Crystal & Symmetry & System & Theory & net spin magnetization summed over all Ca sites [electrons] & net spin magnetization summed over all Ga sites [electrons] & net spin magnetization summed over all O sites [electrons] \\
\hline
beta-gallium oxide & No. 12 & complex of an O monovacancy and Ca at the Ga position, charge +3, spin 1, on the Ga site with 4 O at a mean 1.84 Å and the O site with 3 Ga at a mean 1.91 Å, about C1 symmetry & PBEsol on HSE06 geometries & -0.01 & -0.04 & 2.04 \\